When Fe4ZnC2 (space group Pnma) is calculated with DFT-r2SCAN, the bulk modulus B_0 is 168 GPa. We ran DFT-r2SCAN on the (10-1) face of CuZnSi3N5 (space group P21) (remark: may be polar) and found that its surface energy σ is 2.06 J/m^2.